When a (011)-oriented Bi2GeS4 surface [#62] (top layer S, then BiS, from the bulk band edges) is calculated with r²SCAN+rVV10, the electron affinity (EA) is 4.26 eV. We ran DFT (r2SCAN) on the random-alloy phase of CuAl0.367Sc0.633O2 [#166] and found that its mixing enthalpy is 38.0 meV atom⁻¹, its regular solution parameter Ω is 0.654 eV per shared site, its volumetric mass density is 4.77 g/cm^3 and its excess volume relative to Vegard's law is 0.1 %. When a (10-10)-oriented 1:2 ordered perovskite Ba3MgTa2O9 surface (top layer half a layer of BaMgO, then 2 O, from the bulk band edges) is calculated with hybrid DFT (HSE06), the valence band maximum below the vacuum level is 5.65 eV. We ran r²SCAN+rVV10 with HSE06 band edges on an Ag vacancy (VAg) in AgScP2S6 [#163] (growth conditions giving the lowest defect formation energy) (remark: further charges may be stable) and found that its defect formation energy E^f for a mid-gap Fermi level is -0.30 eV. When Zr on the In site (ZrIn) in bismuth indium tin selenide (Bi3InSn2Se8) [#12] (growth conditions giving the lowest defect formation energy) is calculated with r²SCAN+rVV10 with HSE06 band edges, the formation energy at the VBM for charge state +1 is -0.32 eV and the formation energy at the VBM for charge state 0 is 0.33 eV. We ran r²SCAN with HSE06 band edges on vanadium on the Sc site in ScIn(BO3)2 [#148] (remark: further charges may be stable) and found that its (+2/+1) defect level above the top of the valence band is 1.18 eV, its (+2/+1) defect level below the bottom of the conduction band is 4.80 eV, its (+1/0) defect level above the top of the valence band is 2.19 eV, its (+1/0) defect level below the bottom of the conduction band is 3.79 eV, its (0/−1) defect level above the top of the valence band is 4.41 eV and its (0/−1) defect level below the bottom of the conduction band is 1.57 eV. When a (110)-oriented Cu2MnSiSe4 surface [#31] (top layer MnSe, then CuSe, from the bulk band edges) is calculated with hybrid DFT (HSE06), the valence band maximum below the vacuum level is 5.72 eV. We ran r²SCAN with HSE06 band edges on a Cd vacancy (VCd) in wurtzite-stannite Cu2CdGeSe4 (remark: further charges may be stable) and found that its (−1/−2) defect level above the top of the valence band is 0.20 eV and its (−1/−2) defect level below the bottom of the conduction band is 0.74 eV. We ran hybrid DFT (HSE06) on Br on C's site in C [Fd-3m] and found that its zero-phonon energy for hole capture at a centre of charge 0 is 3.05 eV, its Franck–Condon relaxation energy on hole trapping by the 0 charge state is 0.61 eV, its average phonon energy ⟨ħω⟩ for hole trapping at a defect of charge 0 is 77 meV, its lower-bound Huang-Rhys factor for capture of a hole by the defect with charge 0 is 8.0, its crossing-point barrier for nonradiative multiphonon hole capture by the center in charge state 0 is 2.44 eV and its PL peak position for radiative hole capture by the 0 charge state is 2.44 eV. When an O vacancy (VO) in LiZn(CO3)(OH) [#31] (2a site at x = 0, y = 0.53, z = 0.94, growth conditions giving the lowest defect formation energy) is calculated with r²SCAN with HSE06 band edges (remark: further charges may be stable), the defect formation energy E^f for a mid-gap Fermi level is 1.96 eV. When a (101)-oriented intermetallic CoPd7 surface [#139] (top layer Pd, then Pd and Co) is calculated with DFT (r2SCAN), the vacuum work function is 4.81 eV. We ran hybrid DFT (HSE06) on La on the Ca site (LaCa) in calcium indium arsenide (Ca3In2As4) [#58] (4g site at (0.28, 0.2, 0)) and found that its (+1/0) defect level above the top of the valence band is 0.88 eV and its (+1/0) defect level below the bottom of the conduction band is 0.00 eV.